| formula | case | functional | remark | quadrupole coupling C_Q of ¹⁷O [MHz] |
|---|---|---|---|---|
| a-InGaZnO4 (cooling rate 270 K/ps) | O atom (bonded to 1 Ga and 2 Zn at 1.87 to 1.92 Å), quenched structure 8, no defects | LAK on r2SCAN geometries | such values missed their lab check; a learned potential made the glass | 3.16 |